First-principles data

compound; case; functional; remark; isotropic hyperfine constant A_iso of ¹H [MHz]; ¹H HFCC (smallest-magnitude principal component) [MHz]; principal hyperfine parameter Aii of ¹H (second largest in magnitude) [MHz]; A_max(¹H) (hyperfine principal value of largest magnitude) [MHz]
low-density amorphous InGaZnO4 (5.53 g/cm³); "H atom (neighbours Ga at 1.66 Å (which has 3 O), In at 2.17 Å (3 O), In at 2.34 Å (5 O); nearest O at 2.54 and 2.73 Å) at an O vacancy holding one H (charge 0; as H on metal; the missing O was bonded to 2 In, 1 Ga and 1 Zn; nearest metals Ga at 1.8 Å, In at 2.0 Å, In at 2.5 Å, Zn at 2.6 Å and In at 3.2 Å)"; LAK on r2SCAN geometries; "not checked against measurements; a learned potential made the glass; this form is never the stable one in HSE06"; 90; 83.0; 85.0; 102
non-crystalline In–Ga–Zn oxide with [In]:[Ga]:[Zn] = 1:4:1; "H atom (neighbours Ga at 1.67 Å (which has 3 O), Ga at 2.16 Å (3 O); nearest O at 2.35 and 2.43 Å) at an O vacancy with one H 2.2 Å away (charge 0; as H on metal; the missing O was bonded to 3 Ga; the metals nearest to the vacant site are Ga at 1.6 Å, Ga at 1.7 Å, Ga at 2.4 Å, Ga at 3.7 Å and Ga at 3.7 Å)"; LAK on r2SCAN geometries; "not checked against measurements; a learned potential made the glass; this form is never the stable one in HSE06"; 593; 587; 591; 600
non-crystalline In-Ga oxide of metal composition In:Ga = 2:1; "H atom (neighbours Ga at 1.59 Å (which has 3 O), In at 2.16 Å (5 O); nearest O at 2.31 and 2.36 Å) at an O vacancy with one H 2.7 Å away (charge 0; as H on metal; the missing O was bonded to 2 In and 2 Ga; the metals nearest to the vacant site are In at 1.9 Å, Ga at 2.1 Å, In at 2.2 Å, Ga at 2.5 Å and Ga at 3.6 Å)"; HSE06 on r2SCAN geometries; "not checked against measurements; a learned potential made the glass; this form is never the stable one in HSE06"; 75.1; 71.8; 72.8; 80.7
non-crystalline In-Ga oxide of metal composition In:Ga = 1:2; "H atom (neighbours Ga at 1.54 Å (which has 3 O), Ga at 1.94 Å (5 O); nearest O at 2.34 and 2.57 Å) at an O vacancy holding one H (charge 0; as H on metal; the missing O was bonded to 1 In and 2 Ga; nearest metals Ga at 1.7 Å, Ga at 1.9 Å, Ga at 3.0 Å, Ga at 3.2 Å and In at 3.3 Å)"; LAK on r2SCAN geometries; "not checked against measurements; a learned potential made the glass; it may ionize in a larger cell; this form is never the stable one in HSE06"; 3.1; 1.9; 2.5; 4.9
non-crystalline In–Ga–Zn oxide with [In]:[Ga]:[Zn] = 1:2:1; "H atom (neighbours Ga at 1.58 Å (which has 3 O); nearest O at 2.45 and 2.64 Å) at an O vacancy with one H 2.0 Å away (charge 0; as H on metal; the missing O was bonded to 2 Ga and 1 Zn; the metals nearest to the vacant site are Ga at 1.6 Å, Zn at 2.1 Å, Ga at 2.3 Å, Ga at 3.1 Å and Zn at 3.1 Å)"; LAK on r2SCAN geometries; "not checked against measurements; a learned potential made the glass; this form is never the stable one in HSE06"; 37.5; 34.2; 35.6; 42.5